Simulation summary

Compound & Theory & Remark & Result & expt. \\
\hline
Fm-3m Rb2S(110) on Fdd2 Sr3P4(010) & r2SCAN+rVV10 & - & work of separation 0.55 J/m²; shortest distance across 2.90 Å; interface dipole -0.93 eV & - \\
Ru2Si/Si(111) metal-semiconductor junction, with C segregation & r2SCAN with HSE06 band edges & this method failed its lab check & electron barrier 0.72 eV; hole barrier 0.40 eV & - \\
Zn(0001) on CaWO4(001) (scheelite structure) & r2SCAN+rVV10 & this method failed a lab check: a work of adhesion's change between two substrates & work of separation 0.37 J/m²; work of adhesion (at most twice the metal's surface energy) 0.37 J/m²; contact angle 111 degrees & - \\
cubic InAs(100) with a cubic AlSb(100) overlayer, lattice match 3 & HSE06 & this method missed its lab check & conduction offset (film less substrate) 1.51 eV & the interface of AlSb with InAs: conduction band offset = 1.35 eV (in size) \\